First-principles data

tetragonal SnO(001) on a c-BN(110) substrate was studied in r²SCAN+rVV10 with HSE06 band edges, where its valence-band offset (film minus the substrate) equals 2.19 eV and its conduction-band offset (film minus the substrate) equals -3.36 eV. Within r²SCAN+rVV10 with HSE06 band edges, cubic ScPd₃(100)/perovskite CaSnO₃(010) (remark: this method failed a lab check: a barrier's change between two metals on one substrate) is found to have an n-type SBH of 0.545 eV and a p-type SBH of 3.66 eV. the hexagonal Zr(101̄1)/orthorhombic Cu₂GeTe₃(010) interface was studied in r²SCAN+rVV10, where its work of separation W_sep equals 2.42 J/m², its shortest nearest-neighbor distance across the interface equals 2.71 angstrom and its work function difference (film minus the substrate) equals -0.781 eV. Within r²SCAN, Al3Ta on amorphous HfO2 (remark: a learned potential made the glass; this method failed a lab check: effective work function on HfO₂) is found to have a metal gate effective work function of 3.57 eV. Within r²SCAN+rVV10, the rhombohedral Bi₂Te₂Se(0001)/cubic BaF₂(111) interface is found to have a work of separation W_sep of 0.300 J/m², a shortest nearest-neighbor distance across the interface of 3.50 angstrom and a potential step due to the interface dipole of 0.0720 eV. the hexagonal Ta₃AlC₂(0001)/half-Heusler LiZnP(110) interface was studied in r²SCAN+rVV10, where its shortest nearest-neighbor distance across the interface equals 2.52 angstrom and its potential step due to the interface dipole equals 1.92 eV. the tetragonal ZrAl₃(001)/orthorhombic SrZrO₃(010) interface was studied in r²SCAN+rVV10, where its shortest nearest-neighbor distance across the interface equals 1.91 angstrom and its potential step due to the interface dipole equals 1.62 eV. Within r²SCAN+rVV10, the fcc Au(111)/rhombohedral Th₃N₄(0001) interface (remark: this method failed a lab check: work of separation) is found to have a work of separation W_sep of 1.24 J/m². P213 CoSi(110) on R3m GeTe(11-20) was studied in r²SCAN+rVV10 (remark: this method failed a lab check: work of separation), where its work of separation W_sep equals 1.28 J/m². the orthorhombic RuP₂(010)/tetragonal YPO₄(110) interface was studied in r²SCAN+rVV10, where its work of separation W_sep equals 1.45 J/m², its shortest nearest-neighbor distance across the interface equals 2.35 angstrom and its potential step due to the interface dipole equals -0.00221 eV. C49 ZrSi₂(010)/cubic HfO₂(111) was studied in r²SCAN+rVV10 with HSE06 band edges (remark: this method failed a lab check: a barrier's change between two metals on one substrate), where its n-type SBH equals 1.54 eV and its p-type SBH equals 3.89 eV. the hexagonal Co(101̄0)/tetragonal LaOF(001) interface, fit 3 was studied in r²SCAN+rVV10, where its shortest nearest-neighbor distance across the interface equals 1.96 angstrom and its potential step due to the interface dipole equals 0.119 eV. Within r²SCAN+rVV10, P63/mmc Mg(10-10) on Cmcm VB(010) is found to have a work of separation W_sep of 2.83 J/m², a shortest nearest-neighbor distance across the interface of 2.48 angstrom and a work function difference (film minus the substrate) of -0.329 eV. Within r²SCAN+rVV10, Cmcm CsCuO(100) on R-3m BaTiF6(10-10) is found to have a work of separation W_sep of 0.362 J/m², a shortest nearest-neighbor distance across the interface of 2.47 angstrom and a potential step due to the interface dipole of -1.48 eV. cubic GaSb(111)B on a rhombohedral Al₂O₃(0001) substrate, fit 2 was studied in r²SCAN+rVV10 with HSE06 band edges, where its valence-band offset (film minus the substrate) equals 3.98 eV and its conduction-band offset (film minus the substrate) equals -3.61 eV. cubic PbS(100) on a hexagonal Li₃P(0001) substrate, fit 4 was studied in r²SCAN+rVV10 with HSE06 band edges, where its valence-band offset (film minus the substrate) equals 0.0251 eV and its conduction-band offset (film minus the substrate) equals -0.816 eV.